First-principles data

Compound  Space group  Case  Functional  Remark  Ionization potential [eV]
lanthanum fluoride sulfide  P-6m2, no. 187  (11-20) surface plane, slab thickness = 16.4 Å  vdW-DF-cx  -  5.19
CaMgF<sub>4</sub>  -  (001) thin film, approximately 8 Å thick, indexed in the unit cell of the ordered structure  HSEsol  -  9.07
MgCdZn3Te5  Imm2  (100) surface, 6.6 Å film  r2SCAN  -  5.43
strontium pyroniobate  C2/m, no. 12  (110) surface plane, slab thickness = 5.6 Å  rMS-RPBEl  -  6.27
Bi3InSb2Te9  -  sheet  r2SCAN  doubtful  5.37
Y3ScC2Se2  P3m1  (11-20) surface, 9.1 Å film  LDA  -  4.14
SrFeO6I  P312  (11-20) surface, 7.8 Å film  HSE06  not the ground state  7.05
RbLiBr2  Immm  (100) surface, 10.7 Å film  r2SCAN  -  6.15